Calculated properties

According to SevenNet-l3i5 (machine-learned potential), Ti2HfRh3 (P4/mmm) has a polycrystalline shear modulus in the Voigt-Reuss-Hill approximation of 16.61 GPa, a Young's modulus (Voigt–Reuss–Hill average) of 48.29 GPa, an elastic stiffness constant C11 of 178.9 GPa, an elastic stiffness constant C12 of 177.7 GPa, an elastic stiffness constant C13 of 164.1 GPa and an elastic stiffness constant C33 of 200.5 GPa.
At the SevenNet-0 (machine-learned potential) level, triclinic BeCu2SnSe3S (P1, no. 1) shows a polycrystalline shear modulus in the Voigt-Reuss-Hill approximation of 20.69 GPa, a Young's modulus (Voigt–Reuss–Hill average) of 55.98 GPa, an ω_max(Γ) of the simulation cell of 496.9 cm⁻¹, a formation energy referenced to the I-4 phases of BeCu2SnSe4 and BeCu2SnS4 of 4.857 meV/atom, a Hill-averaged Poisson ratio of 0.353 and a polycrystalline longitudinal elastic wave velocity vl of 4.210 km s⁻¹.
At the SevenNet-l3i5 (machine-learned potential) level, tetragonal LaZnSi (I41md, no. 109) shows a polycrystalline shear modulus in the Voigt-Reuss-Hill approximation of 29.23 GPa, a Young's modulus (Voigt–Reuss–Hill average) of 77.59 GPa, an elastic stiffness constant C11 of 108.2 GPa, an elastic stiffness constant C12 of 55.67 GPa, an elastic stiffness constant C13 of 56.92 GPa and an elastic stiffness constant C33 of 119.3 GPa.
According to PET-OMat-S (machine-learned potential), cubic CaIn2Se4 (Fd-3m, no. 227) has a polycrystalline shear modulus in the Voigt-Reuss-Hill approximation of 8.10 GPa, a Young's modulus (Voigt–Reuss–Hill average) of 22.97 GPa, an elastic stiffness constant C11 of 48.43 GPa, an elastic stiffness constant C12 of 44.98 GPa, an elastic stiffness constant C44 of 19.50 GPa and a Hill-averaged Poisson ratio of 0.417.
According to GFN1-xTB (tight binding), Sn3Ge8Pb (P3m1) has a polycrystalline shear modulus in the Voigt-Reuss-Hill approximation of 20.95 GPa, a Young's modulus (Voigt–Reuss–Hill average) of 56.49 GPa, an elastic stiffness constant C11 of 87.60 GPa, an elastic stiffness constant C12 of 54.54 GPa, an elastic stiffness constant C13 of 39.82 GPa and an elastic stiffness constant C33 of 116.4 GPa.
According to PET-OMat-S (machine-learned potential), orthorhombic Al2AsP (C222, no. 21) has a polycrystalline shear modulus in the Voigt-Reuss-Hill approximation of 43.07 GPa, a Young's modulus (Voigt–Reuss–Hill average) of 108.2 GPa, a Hill-averaged Poisson ratio of 0.257, a Vickers hardness (empirical model) of 6.504 GPa, a polycrystalline longitudinal elastic wave velocity vl of 6.625 km s⁻¹ and a speed of sound (shear waves, polycrystal) of 3.791 km s⁻¹.
According to PBEsol, monoclinic Ga3AlSbP3 (Pm, no. 6) has a polycrystalline shear modulus in the Voigt-Reuss-Hill approximation of 42.68 GPa, a Young's modulus (Voigt–Reuss–Hill average) of 107.5 GPa, a Hill-averaged Poisson ratio of 0.260, a Vickers hardness (empirical model) of 6.444 GPa and a polycrystalline longitudinal elastic wave velocity vl of 5.571 km s⁻¹.
At the MACE-MPA-0 (machine-learned potential) level, CaNiRuSi2 (I-4m2) shows a polycrystalline shear modulus in the Voigt-Reuss-Hill approximation of 56.44 GPa, a Young's modulus (Voigt–Reuss–Hill average) of 144.3 GPa, an elastic stiffness constant C11 of 180.9 GPa, an elastic stiffness constant C12 of 69.27 GPa, an elastic stiffness constant C13 of 78.16 GPa and an elastic stiffness constant C33 of 162.3 GPa.
According to PET-OMAD-S (machine-learned potential), orthorhombic Ni3PdO4 (Fmmm, no. 69) has a polycrystalline shear modulus in the Voigt-Reuss-Hill approximation of 49.33 GPa, a Young's modulus (Voigt–Reuss–Hill average) of 136.1 GPa, an ω_max(Γ) of the simulation cell of 648.8 cm⁻¹, a formation energy referenced to the P42/mmc phases of PdO and NiO of 9.502 meV/atom, a Hill-averaged Poisson ratio of 0.380 and a polycrystalline longitudinal elastic wave velocity vl of 6.013 km s⁻¹.
At the SevenNet-0 (machine-learned potential) level, Sr2CaMg3 (P4/mmm) shows a polycrystalline shear modulus in the Voigt-Reuss-Hill approximation of 8.99 GPa, a Young's modulus (Voigt–Reuss–Hill average) of 23.48 GPa, an elastic stiffness constant C11 of 26.52 GPa, an elastic stiffness constant C12 of 16.52 GPa, an elastic stiffness constant C13 of 17.23 GPa and an elastic stiffness constant C33 of 26.77 GPa.
At the PET-OMAD-S (machine-learned potential) level, monoclinic TeSe (C2, no. 5) shows a polycrystalline shear modulus in the Voigt-Reuss-Hill approximation of 24.26 GPa, a Young's modulus (Voigt–Reuss–Hill average) of 56.94 GPa, an ω_max(Γ) of the simulation cell of 197.6 cm⁻¹, a mixing enthalpy (reference states: Te and Se, both in space group P3121) of -19.15 meV/atom, a Hill-averaged Poisson ratio of 0.173 and a polycrystalline longitudinal elastic wave velocity vl of 3.154 km s⁻¹.
At the MACE-MPA-0 (machine-learned potential) level, Au2InZn3 (P-4m2) shows a polycrystalline shear modulus in the Voigt-Reuss-Hill approximation of 4.19 GPa, a Young's modulus (Voigt–Reuss–Hill average) of 12.30 GPa, an elastic stiffness constant C11 of 76.74 GPa, an elastic stiffness constant C12 of 52.12 GPa, an elastic stiffness constant C13 of 61.01 GPa and an elastic stiffness constant C33 of 68.03 GPa.